First-principles data

| Compound | Space group | System | Theory | Remark | Result |
|---|---|---|---|---|---|
| (0001)-oriented quartz-type GeO2 surface | - | t_film = 5.6 Å | LDA | - | E_vac − E_CBM 6.18 eV |
| (100)-oriented tetragonal ZrO2 surface | - | t_film = 9.1 Å | PBE | - | E_vac − E_VBM 5.07 eV |
| (100)-oriented CaNi2Si2 surface | I4/mmm | t_film = 6.0 Å | LDA | doubtful: it includes the strain energy of another functional's geometry | γ_surf 1.65 J m-2 |
| (001)-oriented MnS2 surface | Pa-3 | t_film = 5.4 Å | PBE | - | net magnetic moment μ 1.00 Bohr magnetons per atom |